DFT results

| Compound | Symmetry | Case | Functional | Remark | Result |
|---|---|---|---|---|---|
| Mg2AsI | R3m | - | PET-MAD-S 1.6 (machine-learned potential) | - | mean atomic volume 32 Å³/atom |
| hcp nickel | P63/mmc | - | EAM (force field) | without LO-TO splitting | highest optical phonon frequency at Γ 289 cm^-1 |
| copper scandium gallium oxide Cu2ScGaO4 | P-3m1 | - | PBE | without LO-TO splitting | highest optical phonon frequency at Γ 713 cm^-1 |
| strontium tin sulfide Sr2SnS4 | Ama2 | uniaxial [100] strain of -1% | PBEsol | doubtful | hole effective mass (harmonic mean over directions) 0.864 m₀ |